First-principles data

DFT (PBEsol) gives a two-dimensional crystal of NiIBr (+2% in-plane biaxial strain) a largest atomic spin magnetic moment of 1.265 Bohr magnetons, a strain energy of 5.826 meV/atom and an average in-plane stress (tensile positive) of 1.159 N/m.
PBE+U gives BiMn2Cl (P-6m2, No. 187) a largest atomic spin magnetic moment of 4.519 Bohr magnetons.